Computed values

We ran r²SCAN on Co substituting for Si in 4H-SiC (4H polytype, hexagonal (h) Si site, charge +1) and found that its distance between Co and its 3 nearest C neighbours is 1.88 Å, its Co–C bond-stretching force constant (3 nearest C neighbours) is 8.9 eV/Å², its interatomic distance r(Co–C) to the 4th closest C atom is 1.90 Å and its k_stretch(Co–C) for the 4th nearest C is 8.6 eV/Å².